When CsLaCd2Te4 [P3m1] is calculated with HSE06, the calculated band gap is 1.9 eV.

When barium hexafluorostannate [R-3] is calculated with r2SCAN+rVV10, the density is 5.41 g/cm³, the energy above competing phases is -121 meV/atom and the cohesive energy is 4.80 eV/atom.

We ran r²SCAN on NiVS2 [P2/c] and found that its energy of formation is -0.9 eV/atom.

When KSrGdWO6 [F-43m] is calculated with r²SCAN, the largest atomic moment is 6.83 μB, the magnetisation is 0.56 T and the lead of parallel spins over the best other order is 0.0 meV per magnetic atom.

When PaO₂Cl [Cmcm] (without spin polarization) is calculated with r2SCAN+rVV10, the volume is 20 Å³/atom.

When Bi2CoMnO6 [R3] is calculated with HSE06, the volume is 12 Å³/atom.

We ran HSE06 on beryllium difluoride [I-4] and found that its calculated band gap is 10.4 eV.

We ran r²SCAN on CsLi(BF₄)₂ [P-4] and found that its density is 2.25 g/cm³ and its cohesive energy is 4.93 eV/atom.